Simulation summary

Y2SiO5(10-1) [C2/c] with a CuNbO3(110) [C2/m] overlayer was studied in r²SCAN+rVV10 with HSE06 band edges, where its valence offset (film less substrate) equals 2.13 eV and its conduction offset (film less substrate) equals -2.19 eV.
Within r²SCAN+rVV10 with HSE06 band edges, InGaP2(100) [P-4m2] [zincblende (110)] with an AlInP2(112) [P-4m2] [zincblende (110)] overlayer, lattice match 4 (remark: not checked against measurements) is found to have a valence offset (film less substrate) of -0.31 eV and a conduction offset (film less substrate) of 0.10 eV.
F-43m GaSb(100) on I-42d CuInTe2(001), fit 2 was studied in r²SCAN+rVV10 (remark: not checked against measurements), where its valence offset (film less substrate) equals -0.13 eV and its conduction offset (film less substrate) equals -0.13 eV.
Within r²SCAN+rVV10 with HSE06 band edges, CaMoO4(001) [I41/a] with a HfO2(100) [Pca21] overlayer is found to have a valence offset (film less substrate) of 0.37 eV and a conduction offset (film less substrate) of 1.59 eV.
BaCu2S2(101) [Pnma] with a La2O3(01-11) [P-3m1] overlayer was studied in r²SCAN+rVV10 with HSE06 band edges, where its valence offset (film less substrate) equals -2.33 eV and its conduction offset (film less substrate) equals 0.91 eV.
Within r²SCAN+rVV10 with HSE06 band edges, CaMg2N2(0001) [P-3m1] with a Zn2SnO4(101) [Imma] [spinel (111)] overlayer is found to have a valence offset (film less substrate) of -2.45 eV and a conduction offset (film less substrate) of -2.94 eV.
Within r²SCAN+rVV10 with HSE06 band edges, R-3m GeSb2Te4(0001) on I41/a CaZnF4(001) is found to have a valence offset (film less substrate) of 5.63 eV.
CoAsS(010) [Pca21] with an AlInN2(100) [Pmc21] [wurtzite (11-20)] overlayer was studied in r²SCAN+rVV10 with HSE06 band edges, where its valence offset (film less substrate) equals -0.83 eV and its conduction offset (film less substrate) equals -0.10 eV.
Zn3P2(101) [P42/nmc] with a MoS2(0001) [R3m] overlayer was studied in r²SCAN+rVV10 with HSE06 band edges, where its valence offset (film less substrate) equals -0.65 eV and its conduction offset (film less substrate) equals -0.41 eV.
GeO2(100) [P42/mnm] with a Sr2SnS4(100) [Ama2] overlayer was studied in r²SCAN+rVV10 with HSE06 band edges, where its valence offset (film less substrate) equals 3.41 eV and its conduction offset (film less substrate) equals 3.25 eV.
Within r²SCAN+rVV10 with dielectric-dependent hybrid r²SCAN band edges, CdSnAs2(101) [I-42d] with a ZnSnSb2(101) [I-42d] overlayer, lattice match 2 (remark: not checked against measurements) is found to have a valence offset (film less substrate) of 0.56 eV and a conduction offset (film less substrate) of 0.69 eV.
Within r²SCAN+rVV10 with HSE06 band edges, Ba2ZnBi2(011) [Ibam] with an In2S3(001) [I41/amd] overlayer is found to have a valence offset (film less substrate) of -2.32 eV and a conduction offset (film less substrate) of -0.42 eV.